First-principles data

According to transition-state theory on r2SCAN+rVV10, the etch step CH3Cl(g) → CH3 (on 2 Ni) + Cl (on 4 Ni) (CH3Cl breaking its C-Cl bond) on adsorbate-free Ni(100) (in-plane supercell area: 0.96 nm2) (remark: not checked against measurements) has a log10 of the rate constant of crossing the barrier in s⁻¹ (from the adsorbed state, 25 °C) of 7.4, a log10 of the rate constant of crossing the barrier in s⁻¹ (from the adsorbed state, 250 °C) of 10.1 and a log10 of the rate constant of crossing the barrier in s⁻¹ (from the adsorbed state, 600 °C) of 11.6.
According to binary-encounter-Bethe (BEB) theory on G0W0 levels//ωB97X-D3(BJ), gaseous HfCl2(OH) (name: dichloro(hydroxo)hafnium) (remark: not checked against measurements) has a total electron-impact ionization cross section at 50 eV of 12.9 Å², a total electron-impact ionization cross section at 70 eV of 13.5 Å², a total electron-impact ionization cross section at 100 eV of 13.0 Å², a total electron-impact ionization cross section at 200 eV of 10.2 Å², a total electron-impact ionization cross section at 500 eV of 5.93 Å² and a total electron-impact ionization cross section at 1000 eV of 3.58 Å².
At the r2SCAN on HSE06 geometries level, the titanium-silicon pair (Ti_Zr–Si_Zr) in m-ZrO2 (charge +1, spin 1/2, about C1 symmetry, nucleus: Zr with 7 O at 2.02 to 2.46 Å, 2.12 Å from the atom with the most spin) (remark: a lower, rearranged state exists) shows a quadrupole coupling eQVzz/h of ⁹¹Zr of 37.5 MHz and a net spin on the atom (in its Voronoi cell) of -0.014 electrons.
According to r2SCAN+rVV10, the band of the O-H stretch of hydrogen-bonded OH bonded to Ta (one mode per cell) at the reacting site before the step Ta-O-H* + HfCl4 → Ta-O-HfCl3* + HCl (earlier: TaCl5 binds at O-H and loses Cl as HCl, then H2O replaces the grafted group's Cl with OH, releasing HCl (four times)) on hydroxylated α-cristobalite SiO2(101) (single silanols, 4.9 OH/nm²) (slab model with a cell area of 1.6 nm²) (remark: such values missed their lab check in r2SCAN+rVV10; rough for a hydrogen-bonded group) has an anharmonic wavenumber (Morse estimate) of 3216 cm-1.
According to rev-vdW-DF2, the CH2 adsorbate on Rh(111) precovered with acetylacetonate (acac) at an areal density of 1.9 nm⁻² (1.57 nm² cell, acac: acetylacetonate) (remark: this method missed its lab check on clean surfaces) has a formation energy (against CH4(g) and H2(g)) of 0.79 eV.
According to rev-vdW-DF2, the band of the bend of OH bonded to two Al (mixed with the rock of CH3 bonded to Si; the lower in wavenumber of 2 such; 2 modes per cell) at the reacting site before the step O-H* + O-SiMe2(NMe2)* → (O)2SiMe2* + HNMe2 (earlier: SiMe2(NMe2)2 binds at O-H and loses NMe2 as HNMe2) on hydroxyl-terminated α-Al2O3(0001) (15.3 μ-OH/nm²) (slab model with a cell area of 1.4 nm²) (remark: such values missed their lab check in r2SCAN+rVV10) has a harmonic wavenumber (intensity-weighted mean) of 831 cm-1.
According to PBEsol ΔSCF on HSE06 geometries, an O atom (bonded to 1 H at 1.05 Å and 2 Si at 1.72 to 1.73 Å; bonded to the added H; 4.2 Å into the amorphous SiO2 from the interface) at interstitial H (charge +1; 4.8 Å into the amorphous SiO2 from the interface) in a stack of SiO2 on (001)-oriented Si0.75Ge0.25 strained to match the silicon lattice (remark: atoms' shifts narrowly missed their lab check; one small model of the interface; the alloy is an ordered stand-in) has a core-level O 1s binding-energy shift (relative to the same atom without the defect) of 2.93 eV, an initial-state part of the O 1s shift (relative to the same atom without the defect) of 2.95 eV and a final-state (screening) part of the O 1s shift (relative to the same atom without the defect) of -0.02 eV.
According to ωB97M-V/C-PCM//B3LYP-D4, Al-N bond breaking by F⁻(aq) in AlN modeled as an Al(NH2)2(NH3)-NHAl(NH2)2(NH3) cluster (3 additional explicit water molecules, 1 M etchant, pathway in which the metal first binds the incoming group) (remark: this method missed its lab check; the metal has fewer neighbors than in many solids, so may react far more easily than its film; the metal may hold too few waters; ωB97M-V's barriers on metals are below measured ones; forms with a further bridge, which can be much lower, were left out) has a Gibbs energy barrier at 25 °C (largest rise from the reactants or any minimum reached first) of 67.0 kJ/mol and a log10 of the Eyring rate per bond in s⁻¹ (25 °C, 1 mol/L of etchant) of 1.0.